TaW2MoAs6 (space group Cm) / rev-vdW-DF2 / density of electronic states g(E) within roughly 0.4 eV on either side of the Fermi level 0.421 states/eV per atom
4H-Ag (space group P63/mmc), Lu substituting for Ag (site 2 of 2), 1 in 36 / BLYP (remark: doubtful) / density of electronic states g(E) within roughly 0.4 eV on either side of the Fermi level 0.274 states/eV per atom
In2CuMnS4 (space group I-42m), Re at the Mn position (Re_Mn), 1 out of 4 / HSE06 / density of electronic states g(E) within roughly 0.4 eV on either side of the Fermi level 0.227 states/eV per atom / spin polarization near EF 1.58 % / total spin magnetic moment of the cell 13.49 μ_B / highest spin moment of any atom 4.376 μ_B
Ag3SiTe4 (space group I-42m) / r2SCAN / density of electronic states g(E) within roughly 0.4 eV on either side of the Fermi level 0.497 states/eV per atom